Calculated properties

TiSn3S4Se4 (C2), neutral Se vacancy (site 1 of 2), 24-atom cell, from the pure elements by r2SCAN+D3(BJ) -> energy of formation 1.3 eV
Ag1 Bi3 Br2 O4 (Amm2), neutral V_O center, pure-element reservoirs, 30-atom supercell by r2SCAN meta-GGA -> energy of formation 3.3 eV
Ni2 Pu1 Si2 (I4/mmm), neutral Pu_Ni center, pure-element reservoirs, 40-atom supercell by DFT (PBEsol) -> energy of formation 2.1 eV
Cd4 Hg1 S1 Se4 (Imm2), neutral Se_i center, pure-element reservoirs, 30-atom supercell by TM (remark: doubtful: it includes the strain energy of another functional's geometry) -> energy of formation 1.0 eV